First-principles data

bare Ru(0001) as against amorphous SiO2 with 4.1 × 10¹⁴ OH/cm², initial uptake of tricarbonyl(2,3-dimethylbutadiene)ruthenium after the inhibitor (dimethylamino)trimethylsilane (100 Pa; a full layer wherever it stays), precursor at 10 Pa by transition-state theory on optB88-vdW//r²SCAN+rVV10 (no better than guessing on published processes) (remark: r2SCAN+rVV10 missed its lab check on sticking probabilities; first steps on ideal surfaces, not a film's selectivity; one patch of a glass that a learned potential made; the slab has a lower form; this approach missed its lab check on selectivity; uptake on Ru(0001) is rough; uptake on SiO2 is rough) → log10 uptake rate on Ru(0001) minus log10 uptake rate on SiO2 at 150 °C 29.3, log10 uptake rate on Ru(0001) minus log10 uptake rate on SiO2 at 250 °C 23.9